Calculated properties

Q: What does r²SCAN+rVV10 give for monoclinic Ca₃Al₂As₄ [C2/c]?
A: The mean time between polar phonon emissions by a hot electron is 9.6 fs, the hot-electron cooling rate via polar phonon emission is 2.354 eV/ps, the hot-electron effective mass is 1.004 m_0, the polar LO-phonon emission time τ_em of hot holes is 15.1 fs, the hot-hole cooling rate due to polar phonons is 1.531 eV/ps and the m* of hot holes is 0.404 m_0.